Simulation summary

| crystal | symmetry | case | theory | result | observed |
|---|---|---|---|---|---|
| CrGa2ScSe6 | P21/m | - | r2SCAN+rVV10 | ρ 4.80 g/cm3; formation energy with respect to competing phases 5 meV atom⁻¹; crystal binding energy relative to isolated atoms 4.08 eV atom⁻¹ | - |
| AlPO2S2 | P42/m | - | r2SCAN+rVV10 | ρ 2.21 g/cm3; formation energy with respect to competing phases 78 meV atom⁻¹; crystal binding energy relative to isolated atoms 4.91 eV atom⁻¹ | - |
| Ti2Rb4NH2OF15 | P1 | start: r²SCAN | G0W0 from r2SCAN | G0W0-corrected r2SCAN minimum direct band gap 7.15 eV; G₀W₀/r²SCAN gap difference Eg(direct) − Eg(fundamental) 0.00 eV | - |
| Al2FeGe | P42/mnm | - | DFT-r2SCAN | largest local moment 1.08 Bohr magnetons; spontaneous magnetization 0.19 T; abs(P(EF)) 78 %; energy of the lowest non-ferromagnetic order relative to the ferromagnetic state 35 meV per magnetic atom | - |
| MoRbO2 | R-3m | - | r2SCAN+U | computed electronic band gap 3.20 eV | - |
| ThMn2AlGe | I4mm | (110) surface | DFT-r2SCAN | surface energy 1.59 J m⁻² | - |
| BiAuO5S | P21/c | - | r2SCAN+rVV10 | computed electronic band gap 0.30 eV | - |
| CuFeO(OH)2F | P1 | element: Fe | r2SCAN+U+V (U and V by linear response) | largest magnetic moment on any atom calculated with r2SCAN+U+V 4.01 Bohr magnetons | - |
| AlPO4 (aluminum phosphate) | I41/amd | - | DFT-r2SCAN | ρ 3.82 g/cm3; formation energy with respect to competing phases 235 meV atom⁻¹; crystal binding energy relative to isolated atoms 5.68 eV atom⁻¹ | AlPO4 (berlinite (trigonal), P3121): density 2.63 g/cm³ (from lattice parameters) |
| Sb2SiSe7 | P31m | - | r2SCAN+rVV10 | magnetic moment per atom 0.00 μB per atom | - |
| FeLaSiH | P4/mmm | - | DFT-r2SCAN | ρ 5.61 g/cm3; formation energy with respect to competing phases 30 meV atom⁻¹; crystal binding energy relative to isolated atoms 4.49 eV atom⁻¹; DOS(EF) 0.34 per eV per atom | - |
| InCoBaO4 | P-1 | - | r2SCAN+U | atomic volume 13.4 A^3/atom | - |
| MnFe6In4TiO18 | P21212 | (001) surface | r2SCAN+U | surface energy 1.28 J m⁻² | - |
| CdC2Br2 | R-3m | - | r2SCAN+D4 | incompressibility 41 GPa | - |
| SnZn2Sb2Te | P3m1 | (0001) surface | r2SCAN+rVV10 | surface energy 0.41 J m⁻² | - |
| RuIrTaSe6 | P1 | - | r2SCAN+rVV10 | magnetic moment per atom 0.00 μB per atom | - |
| AlInZn3N4 | P21/c | - | DFT-r2SCAN | formation enthalpy -0.35 eV atom⁻¹ | - |
| Ni2MnO5B | Pbam | - | r2SCAN+U | magnetic moment per atom 0.00 μB per atom | - |
| PdMnF6 | R-3 | - | r2SCAN+U, by a search for non-collinear orders | total magnetic moment allowing for noncollinear order 0.00 μB per formula unit | - |
| MnCo3O4 | Pmn21 | - | r2SCAN+U | formation energy with respect to competing phases 12 meV atom⁻¹ | - |
| MoPt3P5 | Pnma | - | r2SCAN+rVV10 | formation enthalpy -0.40 eV atom⁻¹ | - |
| SrAg2SnO4 | P-1 | - | DFT-r2SCAN | atomic volume 16.3 A^3/atom | - |
| Ta2Hf | I4/mmm | - | DFT-r2SCAN | formation enthalpy 0.10 eV atom⁻¹ | - |
| Sc2S5 | C2 | - | r2SCAN+rVV10 | computed electronic band gap 1.38 eV | - |